With rev-vdW-DF2, we obtain for splitting of IrH(PF3)4* into IrH(PF3)3* and PF3* on the (111) face of iridium with preadsorbed oxygen at 5.0 × 10¹⁴ cm⁻² (1.61 nm² surface supercell) (remark: this method missed its lab check on clean surfaces' barriers; the saddle is mainly another motion than the bond's breaking) an activation energy from the adsorbed reactant of 0.88 eV.